First-principles data

1. Cd2ZnSe2Te in I-4m2: DFT-HSE06 volume 28.9 Å³ per atom